Simulation summary

compound & space group & theory & result \\
\hline
As2 La1 Pd2 & Fmmm & LDA & V/N 18.7 A^3/atom \\
As1 In5 N2 P2 & R3m & HSE06 & near-Fermi-level density of states (DOS, window half-width ≈ 0.2 eV) 0.061 states/eV per atom \\
HfIn6 & Fm-3m & MACE-MPA-0 (machine-learned potential) & G$_H$ 26.88 GPa; VRH-averaged elastic modulus E 69.86 GPa; elastic tensor component C$_{11}$ 86.71 GPa; elastic tensor component C$_{12}$ 43.71 GPa; elastic tensor component C$_{44}$ 31.21 GPa; Voigt-Reuss-Hill Poisson ratio ν$_{VRH}$ 0.299 \\
Al7 As2 Sb5 & R3m & PBEsol & polycrystalline shear wave velocity 2.743 km/s; Debye characteristic temperature from elastic data 301.8 K \\